Computed values

| crystal | case | functional | remark | result |
|---|---|---|---|---|
| surface reaction NH3_ads → NH2_ads + H_ads on Mo(110) with 5.3 × 10¹⁴ cm⁻² of preadsorbed Cl | periodic surface cell of 1.12 square nanometres | rev-vdW-DF2 | the layer rearranges into a higher form than its reference, and a lower one may exist | stretched N-H bond length in the TS geometry (bond breaking) 1.35 Å; absolute value of the transition-state imaginary frequency, frozen slab 1301 cm-1; net Bader charge of the adsorbate at the transition state -0.28 e; E_ZPE(TS) − E_ZPE(IS) -0.19 eV |
| the reaction CH2NH2* → CH2NH* + H* on N/Ti-terminated TiN(100) | - | rev-vdW-DF2 | - | stretched N-H bond length in the TS geometry (bond breaking) 1.49 Å; absolute value of the transition-state imaginary frequency, frozen slab 401 cm-1; net Bader charge of the adsorbate at the transition state -0.52 e; E_ZPE(TS) − E_ZPE(IS) -0.17 eV |
| reaction NH2* + O* → NH* + OH* on the Ru(10-15) surface | - | rev-vdW-DF2 | - | stretched N-H bond length in the TS geometry (bond breaking) 1.46 Å; TS H···O distance (bond formation) 1.13 Å; absolute value of the transition-state imaginary frequency, frozen slab 732 cm-1; net Bader charge of the adsorbate at the transition state -1.16 e; E_ZPE(TS) − E_ZPE(IS) -0.15 eV |
| the reaction 2 NH2* → NH3* + NH* on Mo/N-terminated β-Mo2N(001) | - | rev-vdW-DF2 | the barrier may be too low, as DFT didn't follow the whole path | stretched N-H bond length in the TS geometry (bond breaking) 1.39 Å; TS N···H distance (bond formation) 1.22 Å; absolute value of the transition-state imaginary frequency, frozen slab 962 cm-1; net Bader charge of the adsorbate at the transition state -0.87 e; E_ZPE(TS) − E_ZPE(IS) -0.14 eV |